Calculated properties

At the transition-state theory on HSE06-D3(BJ)//r2SCAN+rVV10 with a ωB97M-V cluster correction level, the reaction O-InMe2* + MeNH2 → O-InMe(NHMe)* + CH4 (co-reactant's ligand exchange; following O-H* + InMe3 → O-InMe2* + CH4; the grafted In is bonded to one O and one OH of the surface) on α-cristobalite SiO2(101) at a hydroxyl coverage of 4.9 nm⁻² (one OH per silanol Si) (1.63 nm² cell) (remark: r2SCAN+rVV10 missed its lab check on barriers) shows a log10 k for the surface reaction of the adsorbed reactant (k in s⁻¹, 100 °C) of -4.1, a log10 k for the surface reaction of the adsorbed reactant (k in s⁻¹, 200 °C) of -0.6, a log10 k for the surface reaction of the adsorbed reactant (k in s⁻¹, 300 °C) of 1.7 and a log10 k for the surface reaction of the adsorbed reactant (k in s⁻¹, 400 °C) of 3.3.